Calculated properties

Mg₃Cu₈In (Cm), neutral Mg vacancy defect (Vac(Mg)) (next to 12 Cu, 1 In and 3 Mg), supercell of 36 atoms by PBEsol => density of states within about 0.4 eV of the Fermi level 0.380 states/eV per atom
Mg₂Au₃Ag₄ (C2/m) by mBEEF => density of states within about 0.4 eV of the Fermi level 0.263 states/eV per atom
ordered Ta₀.₅Nb₂.₅Te₄ (Pm) by PBEsol => density of states within about 0.4 eV of the Fermi level 0.423 states/eV per atom, energy of mixing from Nb3Te4 and Ta3Te4 in the P63/m structure -0.987 meV/atom
ScPd₅As (P4/mmm), Si incorporated on the As sublattice (Si(As)), substituted fraction x = 1/4 by r²SCAN-L => density of states within about 0.4 eV of the Fermi level 0.233 states/eV per atom
MnRe3Al2 (Amm2) by PBEsol (remark: doubtful: it relaxed to a cell whose proportions differ from the given one's by over 8%) => density of states within about 0.4 eV of the Fermi level 0.526 states/eV per atom, shear modulus (Hill average) 137.8 GPa, Young's modulus (Hill average) 350.8 GPa, highest zone-centre vibration of the computed cell 357.4 cm⁻¹, energy of mixing from Mn2Al and Re2Al in the I4/mmm structure 29.34 meV/atom, Poisson's ratio (Hill average) 0.273
Ti₂Ir₂Au (P4/mbm), Pd incorporated on the Ir sublattice (Pd(Ir)), substituted fraction x = 1/12 by PBEsol => density of states within about 0.4 eV of the Fermi level 0.629 states/eV per atom
LaTa₂Ir₂ (I4/mmm), neutral antisite La on the Ta sublattice (La(Ta)), supercell of 25 atoms by optB88-vdW => density of states within about 0.4 eV of the Fermi level 0.588 states/eV per atom
Ca₂AuZn₄Si₃ (P4̄m2), Zr incorporated on the Ca sublattice (Zr(Ca)), substituted fraction x = 1/8 by HSE06 => density of states within about 0.4 eV of the Fermi level 0.217 states/eV per atom
Ti₄MoC₅ (R3̄m), N incorporated on the C sublattice (N(C)) (site 1 of 3), substituted fraction x = 1/20 by HSE06 => density of states within about 0.4 eV of the Fermi level 0.208 states/eV per atom
In₂Te (P3̄m1), I incorporated on the Te sublattice (I(Te)), substituted fraction x = 1/9 by AM05 (remark: doubtful) => density of states within about 0.4 eV of the Fermi level 0.275 states/eV per atom
NiCu₁₅ (P6̄m2), neutral interstitial O atom (Oᵢ), supercell of 48 atoms by HSEsol => density of states within about 0.4 eV of the Fermi level 0.239 states/eV per atom
Pd₃AuBi₂Sb₆ (R3̄), P incorporated on the Bi sublattice (P(Bi)), substituted fraction x = 1/8 by HSE06 => density of states within about 0.4 eV of the Fermi level 0.337 states/eV per atom
AuCu5Sn6 (R-3), In substituting for Sn, 1 in 12 by r²SCAN => density of states within about 0.4 eV of the Fermi level 0.309 states/eV per atom
VWGeSi3 (Amm2), Mo substituting for W, 1 in 6 by PBEsol => density of states within about 0.4 eV of the Fermi level 0.334 states/eV per atom
La₅YIn₆ (C2/m), neutral La vacancy defect (Vac(La)) (site 1 of 3), supercell of 24 atoms by HSE06 => density of states within about 0.4 eV of the Fermi level 0.589 states/eV per atom
MoPd₉Ag₂ (P4/mmm), Mg incorporated on the Ag sublattice (Mg(Ag)), substituted fraction x = 1/4 by HSE06 => density of states within about 0.4 eV of the Fermi level 0.580 states/eV per atom